iridium monosilicide (No. 62), (101)-oriented surface, outer planes as cut: Ir2/Si/Si/Si at depths of 0.0/0.2/0.7/1.7 Å, axes: 5.6 × 3.3 × 6.3 Å / r2SCAN+rVV10//rev-vdW-DF2 (remark: not checked against measurements) / surface energy γ: 2.7 J m⁻²
tetragonal (P42/nmc) Hf0.5Zr0.5O2 with Sn on 12.5% of the cation sites, stress-free, one quasi-random Hf14Zr14Sn4O64 cell / r2SCAN (remark: the same calculation in r2SCAN+rVV10 missed its lab check; the tetragonal cell is distorted, and is tetragonal only on average) / ⟨ε^S⟩, static relative permittivity: 47.8 / lowest principal clamped static permittivity ε^S: 17.3 / median principal value of the static relative permittivity tensor, constant strain: 60.3 / ε_max^S (static, largest principal value): 65.6
a-In–Ga–Zn–O with cation ratio In:Ga:Zn = 1:3:2, O atom (neighbours Ga at 1.85 Å (which has 4 O), Ga at 1.85 Å (4 O), Zn at 2.06 Å (4 O)), defect-free, quenched sample 4, 1 eV broadening, energy scale calibrated to ZnO's measured peak / r2SCAN with half a core hole (remark: not checked against measurements; a learned potential made the glass) / O K-edge XAS peak cross-section (1st of 3 peaks): 1.00 Mb / O K-edge XAS peak cross-section (peak 2 of 3): 1.17 Mb / σ_abs at the 3rd of 3 O K-edge peaks: 0.48 Mb
beta-silicon nitride (No. 176), Rh_Si, net spin 1 μB at charge -4 and 0 μB at charge -5 / r2SCAN (remark: an unsure charge correction; such values missed their lab check) / full width at half maximum of the emission band at 0 K for hole capture at charge -5: 0.52 eV
gas-phase EI fragmentation pathway RuO3F + e⁻ → RuO3 + F⁺ + 2e⁻ / PBE0-D3(BJ)//ωB97X-D3(BJ) (remark: not checked against measurements) / thermochemical reaction threshold ΔE(0 K): 20.52 eV
the reaction SiHF2* → SiF2* + H* on Ni/Si-terminated NiSi(010) (axes b < a < c) / optB88-vdW//rev-vdW-DF2 (remark: not checked against measurements) / energy of reaction with all species adsorbed separately: -0.43 eV
one Br atom on free-standing monolayer h-BN with a four-atom hole (one N and its three neighbours) whose 6 rim atoms are replaced by O, at the transition state for passing through / r2SCAN+rVV10 / absolute height relative to the sheet midplane: 0.14 Å / QTAIM charge of Br: -0.06 e / magnetic moment in the PAW sphere of Br: 0.63 μB / smallest separation between the guest bromine and any oxygen atom of the host sheet: 2.61 Å / smallest separation between the guest bromine and any boron atom of the host sheet: 2.99 Å / largest sheet-atom displacement: 0.85 Å
regular In-O bond near the a-Al2O3/a-InGaZnO4 interface, 2.0 Å into the amorphous InGaZnO4 from interface 1, total charge 0, reaction: In-O + NH3 → In-NH2 + H-O / r2SCAN (remark: one path at one site in one model; the bonds that change differ from those named; an end point may not be fully relaxed; more than one step, with one saddle converged; not checked against measurements) / ETS − EIS: 1.02 eV